compound	symmetry	system	method	result
NaBS₂	R-3c	substitutional lead on the sodium site (Pb_Na), 16.7% Pb	r²SCAN	length of lattice vector a 15.08 Å; c-axis length 7.532 Å; avg. dopant–NN distance (6 neighbors) 3.050 Å; atomic volume change ΔΩ/Ω_0 1.301 %
SrCo4O8	R-3m	-	r²SCAN	length of lattice vector a 5.585 Å; c-axis length 17.54 Å
Fe₆Co₃Pt₂Ni	P4mm	substitutional copper on the cobalt site (Cu_Co) (14-fold site), 16.7% Cu	PBEsol	length of lattice vector a 2.665 Å; c-axis length 19.97 Å; avg. dopant–NN distance (14 neighbors) 2.619 Å; atomic volume change ΔΩ/Ω_0 0.402 %
CaYAgIn	F-43m	substitutional lead on the indium site (Pb_In), 1 in 8	r²SCAN	length of lattice vector a 7.453 Å; avg. dopant–NN distance (8 neighbors) 3.237 Å; atomic volume change ΔΩ/Ω_0 0.305 %